Calculated properties

DD-RSH-CAM gives tantalum at an interstitial site (Ta_i) in beta-silicon nitride (remark: a lower state may be missing; spin-orbit coupling matters here, and is left out; less sure for a partly filled d or f shell; a charge may not be stable; the carriers may be the host's own; this method missed its lab check) a (4+/3+) CTL above the VBM of 0.23 eV and a (4+/3+) CTL below the CBM of 6.65 eV.
transition-state theory on HSE06-D3(BJ)//r2SCAN+rVV10 gives the reaction C5H15N2Si* + H* → CH4 + C4H12N2Si* at a full inhibitor layer of tris(dimethylamino)(methyl)silane (bound by SiMe(NMe2)3 + H* → SiC5H15N2* + C2H7N; 1.4 per nm²) on amorphous SiO2 with 4.1×10¹⁴ OH/cm² (in-plane cell area 1.45 nm²) (remark: r2SCAN+rVV10 missed its lab check on layers' densities and losses; one patch of a glass that a learned potential made; the slab has a lower form) an Arrhenius activation energy for product desorption into the gas phase at 250 °C of 0.07 eV and a 250 °C desorption rate constant of the gaseous product, as log10(k/s⁻¹) of 11.6.
RPBE//rev-vdW-DF2 gives an adlayer of CO on Mo(111) (1.2 nm² cell) (remark: lies above a mixture of thinner and denser layers in rev-vdW-DF2) an average adsorption energy per adsorbate at a coverage of 17.5 nm⁻² (negative if bound) of -0.41 eV.
HSE06-D3(BJ)//r2SCAN+rVV10 gives the ligand transfer F* + BCl3 → Cl* + BFCl2, which hands Cl to a top Al atom (originally bonded to 6 F; already with 1 Cl in place of as many F) on α-AlF3(01-12) at its sixfold-coordinated site (1.92 nm² slab cell) (remark: not checked against measurements; the ligand ends on another atom) an E_rxn, isolated reactants to isolated products of -0.29 eV.
r2SCAN+rVV10 predicts that pseudomorphic Rh on Ni(111) (remark: this method missed its lab check on wetting) has a ΔEf (ML 1) per atom vs. unstrained bulk metal, negative for wetting of 0.37 eV, a ΔEf (ML 2) per atom vs. unstrained bulk metal of 0.68 eV, a ΔEf (ML 3) per atom vs. unstrained bulk metal of 0.56 eV, a surface energy change Δγ at 1 ML, with the film metal referenced to its bulk of 1.14 J m-2, an average energy per atom to desorb the whole first monolayer as free atoms of 5.42 eV and an energy change per atom on swapping the first monolayer with the substrate's outermost layer of 0.16 eV.
HSE predicts that a sulfur substitutional paired with nickel at an interstitial site (S_Si–Ni_i) in diamond cubic silicon [No. 227] (net magnetization 1 μB (q = +1), 0 μB (q = 0), metastable geometry for q = +1) (remark: it has rearranged away from the named sites; such energies were too low in their lab check) has a vertical emission energy for radiative electron capture at charge state +1 of 0.41 eV, a vertical absorption energy for exciting an electron from the defect at charge 0 to the conduction band of 0.84 eV, a vertical emission energy for recombination of a valence band hole with the defect in charge state 0 of 0.30 eV and a Franck-Condon photoionization energy for hole release from charge +1 of 0.73 eV.
HSE06 on r2SCAN geometries gives a Zn atom (with a share of the trapped electrons; neighbours O at 2.01, 2.02 and 2.04 Å; nearest metal Zn at 2.55 Å; 1.87 Å from the defect) at an O vacancy (charge 0; the missing O was bonded to 4 Zn; nearest metals Zn at 1.7 Å, Zn at 1.9 Å, Zn at 1.9 Å, Zn at 3.0 Å and In at 3.4 Å) in amorphous In-Ga-Zn oxide (In:Ga:Zn = 1:1:4) (remark: such values missed their lab check; a learned potential made the glass) a ⁶⁷Zn C_Q of -11.7 MHz and a η (EFG) of 0.26.
RPBE//rev-vdW-DF2 predicts that Al5Mo [No. 182] (remark: not checked against measurements) has a Gibbs formation energy at 200 °C, harmonic phonons of -0.210 eV per atom, a Gibbs formation energy at 300 °C, harmonic phonons of -0.205 eV per atom and a Gibbs formation energy at 400 °C, harmonic phonons of -0.200 eV per atom.